DFT results

| compound | space group | system | method | remark | result |
|---|---|---|---|---|---|
| missing Si atom close to the Al2O3/Si(001) heterointerface | - | interface 1: upper (001) face of Si next to Al2O3, distance into Si: 8.6 Å, site coordination: 4 Si | hybrid DFT (HSE06) | one site in one model; the defect moves or rebonds away from this site; this method missed its lab check | A_iso(29Si) of the atom with the highest spin population, q = -1 -275.9 MHz |
| m-hafnium oxide | - | interstitial hydrogen atom neighboring yttrium at the hafnium position, charge -1, spin 1/2, about C1 symmetry, nucleus: Y with 7 O at 2.15 to 2.35 Å and 1 H at 2.73 Å, part of the defect, 4.23 Å from the atom with the most spin | r2SCAN on HSE06 geometries | hardly checked against measurements for such a metal; this charge is never the stable one; the isotropic part lacks core polarization | isotropic hyperfine constant a of yttrium-89 0.03 MHz; ⁸⁹Y dipolar hyperfine coupling constant T (A∥ = A_iso + 2T) -0.03 MHz |
| individual iron atom adsorbed on Si(111) whose outermost atoms are each terminated by one hydrogen atom | - | including reactions with the surface | HSE06+D3(BJ)//r2SCAN+rVV10 | the same calculation in r2SCAN+rVV10 missed its lab check; an atom lies within the surface; it reacts with the surface, and a lower structure may well be missing | energy gain on adsorption of an isolated atom, E(slab) + E(free atom) − E(adatom/slab) 2.09 eV |
| (-111)-oriented monoclinic ZrO2 after surface hydroxylation (4.5 × 10¹⁴ OH/cm² in bridging sites) | - | Cl atom (bonded to Zr of the surface; accepting 2 H bonds from O) of reacted SOCl2 (split into OS (on O and Zr), HCl (with H from the slab, on Zr) and Cl (on Zr)), θ = 0.75 nm⁻² | PBEsol ΔSCF on r2SCAN+rVV10 geometries | not checked against measurements; other products may be lower | Cl 2p3/2 core-level shift (CLS) from the line of Cl bound to S in gas-phase SOCl2 -4.14 eV |
| dried amorphous SiO2, with strained, exposed Si and 1.4 free OH per nm² | - | C atom (bonded to H, 2 C and Ru, and to Si of the surface) of intact adsorbed (benzene)(1,3-cyclohexadiene)ruthenium, coverage 0.69 per nm² | HSE06 ΔSCF on r2SCAN+rVV10 geometries | not checked against measurements; one small patch, and a learned potential made the glass; the surface is metastable, as it has a lower form | core-level C 1s binding-energy shift (relative to C bonded to H, 2 C and Ru in gaseous Ru(C6H6)(chd), 1.43, 1.52 and 2.16 Å from its heavy neighbours) 2.05 eV |
| rutile SnO2 | P42/mnm | Ga on Sn's site next to In on Sn's site, charge -1, spin 1/2, about Cs symmetry, nucleus: Sn with 6 O at 2.01 to 2.16 Å, 2.16 Å from the atom with the most spin | hybrid DFT (HSE06) | the isotropic part lacks core polarization | Fermi contact term of the ¹¹⁹Sn hyperfine interaction 141 MHz; ¹¹⁹Sn dipolar hyperfine coupling T (A∥ = a_iso + 2T) 6.89 MHz |
| bare amorphous InGaZnO4 | - | one impact of a neutral 35 eV Ar atom, incident along the normal, aimed at a point 0.1 Å from the middle of the widest gap between the top atoms, on a line that passes 1.13 Å from O 1.8 Å below the top and 1.83 Å from Zn 2.4 Å below the top, slab at 0 K | PBEsol molecular dynamics | not checked against measurements; one trajectory, not a mean; a learned potential made the glass | reflected Ar kinetic energy 1.69 eV; retained energy fraction of reflected Ar 4.8 % |
| pristine anatase TiO2(101) | - | ordered monolayer of the thiol C6HF5S (R-SH → RS* + H*, R = pentafluorophenyl, H* on a surface anion), 2.58 × 10¹⁴ molecules/cm², 1 per cell | rev-vdW-DF2 | not checked against measurements | energy of reaction per attached molecule starting from the unfunctionalised substrate and the gas (negative if downhill) -1.05 eV; ΔE_rxn per unit area (vs uncoated surface + gas, negative if exothermic) -2.7 eV/nm² |
| 4H-silicon carbide | - | potassium at the silicon position, 4H structure, k site of the Si sublattice, defect charge +1, 2 unpaired spins, scattering by free electrons and holes omitted, mean over crystal directions | PBEsol (partly with r2SCAN force constants) + T-matrix and Boltzmann transport | the same calculation in r2SCAN missed its lab check on dopants that give free carriers; the defect's scattering is probably a little low; leaves out scattering by the defect's spin or reorientation; rough, as it's largely extrapolated to long waves; from a small supercell, whose images affect the defect strongly | k_L (300 K, defect conc. 1e21 cm⁻³) 37.9 W/(m·K) |
| pristine Ru(0001) | - | band of the skeletal bend at CH bonded to two C and Ru (mixed with the Ru-C stretch of CH bonded to two C and Ru; the lower in wavenumber of 2 such; 2 modes per cell) at the reacting site before the step C5H5* + H* → CpH (earlier: CpH dissociates at a bond to H), cell area 1.0 nm² | r2SCAN+rVV10 | - | participation of the named motion in the band 72 % |
| tetragonal strontium titanate | I4/mcm, no. 140 | magnesium at the titanium position neighboring aluminum at the titanium position, charge -1, atom: O with 1 O at 1.54 Å, 1 Al at 1.87 Å and 2 Sr at 2.45 to 2.46 Å, 1.9 Å from the defect | HSE06 ΔSCF on r2SCAN geometries | such values missed their lab check | O 1s core-level shift relative to the same site in the perfect crystal 2.71 eV; O 1s core-level shift with respect to the site-averaged pristine bulk value 2.72 eV |
| periclase (magnesium oxide) | - | sodium at the magnesium position neighboring lithium at the magnesium position, charge -1, spin 1/2, about Cs symmetry, nucleus: O with 4 Mg at 2.00 to 2.05 Å, 1 Li at 2.11 Å and 1 Na at 2.20 Å, 3.27 Å from the atom with the most spin | hybrid DFT (HSE06) | HSE06, which gave the structure, may spread the hole too far | smallest-magnitude principal value of the ¹⁷O hyperfine tensor 3.01 MHz; intermediate-magnitude principal value of the ¹⁷O hyperfine tensor 3.04 MHz; ¹⁷O HFC principal value A_ii (greatest in magnitude) -16.9 MHz; core-polarization contribution to the ¹⁷O isotropic hyperfine coupling constant 5.47 MHz |
| beta-gallium oxide | C2/m, no. 12 | zinc at the gallium position neighboring lithium at the gallium position, charge 0, spin 1/2, on the Ga site with 4 O at a mean 1.84 Å and the Ga site with 4 O at a mean 1.84 Å, about C1 symmetry, nucleus: O with 2 Ga at 1.85 to 1.96 Å and 1 Zn at 1.94 Å, 2.28 Å from the atom with the most spin | DD-PBE0 on HSE06 geometries | - | ¹⁷O A_iso -81.8 MHz; axial component of the ¹⁷O hyperfine tensor, (A∥ − A_iso)/2 -52.7 MHz; ¹⁷O NQCC 1.97 MHz; atomic spin population (Voronoi partitioning) 0.313 electrons |
| clean Ge(100)-p(2×2) with buckled dimers | - | Cl atom (bonded to Ge of the surface) of the adsorbed product of the step SiCl3* → SiCl2* + Cl* (earlier: Si2Cl6 dissociates at its bond to SiCl3; SiCl3 = trichlorosilyl), θ = 0.78 nm⁻² | PBEsol ΔSCF on r2SCAN+rVV10 geometries | its lab check passed, but had no case like this; the product may have lower forms | binding energy E_b of the chlorine 2p3/2 level with respect to the vacuum level of the surface without adsorbates (calibrated to one measured line) 203.03 eV |
| Li-substituted wurtzite Zn0.67Mg0.33O, 8.33% on cation sites, with 4.17% of O sites vacant to compensate | - | fully relaxed, one Zn28Mg16Li4O46 SQS, lowest unconstrained polarization switching pathway found for 48 f.u. | DFT (PBEsol) | not checked against measurements | polarisation switching barrier 43.3 meV per formula unit |
| amorphous In-Ga oxide (In:Ga = 1:1) | - | In atom (bonded to 6 O; to 5 O without the defect; 3.87 Å from the defect) at interstitial H (charge -1; as H on metal; nearest metals Ga at 1.8 Å, In at 1.9 Å, In at 3.0 Å, In at 3.6 Å and In at 3.7 Å) | DFT (r2SCAN) | such values missed their lab check, which had only other elements; a learned potential made the glass; usually not the lowest form at this charge; includes a lasting rearrangement of the glass | ¹¹⁵In C_Q 155 MHz; asymmetry parameter η of the electric field gradient tensor 0.59 |